Sr2RuBiO6 [Fm-3m] was studied in MACE-MPA-0 (machine-learned potential), where its formation energy equals -1.89 eV/atom.
LuRu2GeSi [I4mm] was studied in DFT-r2SCAN, where its formation energy equals -0.80 eV/atom.
triclinic ordered Zr₀.₅Ti₀.₅Te₃ [#2] was studied in BEEF-vdW (remark: doubtful: it includes the strain energy of another functional's geometry), where its formation energy equals -0.55 eV/atom.
tetragonal Ti₅Mo₄Ir [#123] was studied in DFT-PBEsol, where its formation energy equals -0.26 eV/atom.
Within rSCAN, orthorhombic Hf₄C₃N [#65] (remark: doubtful: it includes the strain energy of another functional's geometry) is found to have a formation energy of -1.46 eV/atom.
triclinic Cd₂Zn₃Te₂O₃ [#1] was studied in DFT-PBEsol, where its formation energy equals -0.80 eV/atom.
rhombohedral Cd₆HgTe₇ [#160] was studied in DFT-r2SCAN, where its formation energy equals -0.51 eV/atom.
trigonal Nb₃WC₂N₂ [#156] was studied in MS-B86bl (remark: doubtful: it includes the strain energy of another functional's geometry), where its formation energy equals -0.57 eV/atom.
Within DFT (LDA), tetragonal ZrCo₂SiGe [#107] (remark: doubtful: it includes the strain energy of another functional's geometry) is found to have a formation energy of -0.76 eV/atom.
Within DFT-PBEsol, tetragonal CrCo₂CuN [#123] is found to have a formation energy of -0.10 eV/atom.
Within DFT-HSE06, orthorhombic Be₂Cd₃Se₄Te [#44] is found to have a formation energy of -0.68 eV/atom.
trigonal In₄Al₂PAs₅ [#156] was studied in DFT-r2SCAN, where its formation energy equals -0.44 eV/atom.
Within DFT-PBEsol, Pd2Co3Ni2 [R3m] is found to have a formation energy of 0.10 eV/atom.
Within DFT (LDA), tetragonal ZrTaNi₂Si₄ [#99] (remark: doubtful: it includes the strain energy of another functional's geometry) is found to have a formation energy of -0.66 eV/atom.
Within PET-OMat-S (machine-learned potential), tetragonal WPt₄Ag₃ [#139] is found to have a formation energy of -0.02 eV/atom.
Within DFT-r2SCAN, tetragonal V₅W₃Pd₄ [#107] (I4mm ordered phase, 33% dissimilar pairs) is found to have a formation energy of -0.08 eV/atom.